- CsMg4PAs2 (P4/mmm), at 4.5 GPa: r2SCAN+D3(BJ) lowest Γ-point phonon frequency excluding acoustic modes (imaginary reported as negative) 71.54 cm-1
- Ca4Bi6O13 (Amm2): HSE formation energy from the elements -1.80 eV atom⁻¹
- half-Heusler TiPdGe: AM05 formation energy from the elements -0.64 eV atom⁻¹
- Cd5S3SeTe (R3m): HSE average volume per atom 28.0 Å³ per atom
- Ta3Ni (Pm-3n), on the lattice of Ta3Pd: r2SCAN+rVV10 magnetic moment per atom 0.00 μB/atom
- V2Fe (P-3m1), at 5 GPa: MACE-MPA-0 (machine-learned potential) average volume per atom 12.1 Å³ per atom
- Sc2GeTe (R3m): HISS average DOS within approximately ±0.2 eV of the Fermi level 0.077 states/eV per atom
- PtIr2 (P-3m1): OFR2 computed bandgap 0.00 eV
- RbBiSTe (R3m): GGA-PBEsol elastic tensor component C33 53.00 GPa, elastic tensor component C44 20.45 GPa, ν_VRH 0.269, longitudinal sound velocity vl (polycrystalline) 3.141 km/s, transverse elastic wave velocity in the polycrystal 1.766 km/s, ΘD (elastic) 183.2 K
- Sr2Zn (I4/mmm): r²SCAN electrical resistivity at 300 K 22.1 μΩ·cm
- YPdAg4 (R3m): r2SCAN+SOC formation energy from the elements -0.29 eV atom⁻¹
- ordered NaLiZnSe0.5S1.5 (Cm): r²SCAN conduction-band effective mass 0.22 m_e